First-principles data

According to PBEsol on HSE06 geometries, the (Be_B–V_N) defect complex in B1 N1 [F-43m, No. 216] (charge +1, spin 1/2, about C3v symmetry, nucleus: B with 3 N at 1.49 Å, with the most spin, mean of 3 alike) has an isotropic ¹¹B hyperfine coupling a of 14.1 MHz, an axial ¹¹B hyperfine coupling b (A∥ = a + 2b) of 10.9 MHz, a quadrupole coupling eQVzz/h of ¹¹B of 3.17 MHz and a net spin on the atom (in its Voronoi cell) of 0.185 electrons.